r2SCAN meta-GGA predicts that tetragonal VPt4 (I4/m) has a net magnetic moment μ of 0.00 Bohr magnetons per atom.

HSE06 hybrid DFT gives rhombohedral LuZnFeO4 (R3m) a net magnetic moment μ of 0.00 Bohr magnetons per atom.

r2SCAN+rVV10 predicts that cubic K2Sn2O3 has a net magnetic moment μ of 0.00 Bohr magnetons per atom.

r2SCAN+rVV10 predicts that AgNbF6 (P42/mcm) has a net magnetic moment μ of 0.00 Bohr magnetons per atom.

r2SCAN meta-GGA predicts that trigonal K3I2Br (P-3m1) has a net magnetic moment μ of 0.00 Bohr magnetons per atom.

r2SCAN meta-GGA gives monoclinic Zr2TiC2 (C2/m) a net magnetic moment μ of 0.00 Bohr magnetons per atom.

r2SCAN meta-GGA predicts that Nb3N2 (Immm) has a net magnetic moment μ of 0.00 Bohr magnetons per atom.

r2SCAN meta-GGA gives orthorhombic K2SiAs2 (Ibam) a net magnetic moment μ of 0.00 Bohr magnetons per atom.

r2SCAN meta-GGA predicts that L21 Ni2FeAl has a net magnetic moment μ of 0.94 Bohr magnetons per atom.

r2SCAN meta-GGA gives monoclinic YBiO4 (P2/c) a net magnetic moment μ of 0.00 Bohr magnetons per atom.

r2SCAN+U gives triclinic ordered Hf0.5Ti0.5O2 (P-1) a net magnetic moment μ of 0.00 Bohr magnetons per atom.

r2SCAN+rVV10 predicts that monoclinic Ag2SnF7 (C2/c) (remark: the magnetic order is undecided) has a net magnetic moment μ of 0.10 Bohr magnetons per atom.

r2SCAN+rVV10 predicts that wurtzite InP (P63mc) has a net magnetic moment μ of 0.00 Bohr magnetons per atom.

r2SCAN meta-GGA gives trigonal Sr5Nb4O15 (P-3c1) a net magnetic moment μ of 0.00 Bohr magnetons per atom.

r2SCAN meta-GGA gives rhombohedral ZnMnSe2 (R3m) a net magnetic moment μ of 0.00 Bohr magnetons per atom.

r2SCAN+rVV10 gives tetragonal ordered CuIn0.5Ga0.5Te2 (I-4) a net magnetic moment μ of 0.00 Bohr magnetons per atom.